Computed values

Rb3LiPb4 [Cmcm]
functional: DFT-r2SCAN
conduction-band density-of-states effective mass: 0.49 m0
conduction band effective density of states N_c at room temperature: 8.7e+18 cm^-3
ΔE to next CB: 0.05 eV
hole eff. mass: 0.28 m0
m_dh*: 1.0 m0
valence band effective density of states N_v at room temperature: 2.7e+19 cm^-3

FrNa2P [Pmmn]
functional: r2SCAN+rVV10
hull distance: 3 meV per atom
D_calc: 3.90 g/cm³
formation energy per atom including spin-orbit coupling: -0.403 eV atom⁻¹

YAcPuO6 [P-31c]
functional: DFT-r2SCAN
formation energy from the elements: -3.3 eV atom⁻¹

La3Cu4Zn7 [C2/m]
functional: DFT-r2SCAN
plasma frequency ω_p: 3.41 eV
rms Fermi velocity ⟨v_F²⟩^(1/2): 4.06 ×10⁵ m/s
ρ_0 × λ: 18.9 ×10⁻¹⁶ Ω m²
plasma frequency along the direction where it is lowest: 2.83 eV
highest plasma frequency ω_p in any direction: 4.21 eV
product of bulk resistivity and mean free path (ρ_0λ) along the optimal axis: 13.2 ×10⁻¹⁶ Ω m²

Li3Pu3SnS8 [R-3m]
functional: DFT-r2SCAN
saturation magnetic polarisation J_s: 0.52 T
spin polarization P at the Fermi energy: 88 %

La2OTe2 [Ibam]
functional: r2SCAN + SOC
E_g (r2SCAN+SOC): 0.38 eV

KAg3O2 [Ibam]
functional: DFT-r2SCAN
average Bader charge of K: 0.80 e
average Bader charge of Ag: 0.45 e
average Bader charge of O: -1.08 e

HfZrAs2Se2 [Imm2]
functional: DFT-r2SCAN
mean atoms-in-molecules (AIM) basin volume for Hf: 13.3 Å^3
mean atoms-in-molecules (AIM) basin volume for Zr: 13.5 Å^3
mean atoms-in-molecules (AIM) basin volume for As: 23.2 Å^3
mean atoms-in-molecules (AIM) basin volume for Se: 24.6 Å^3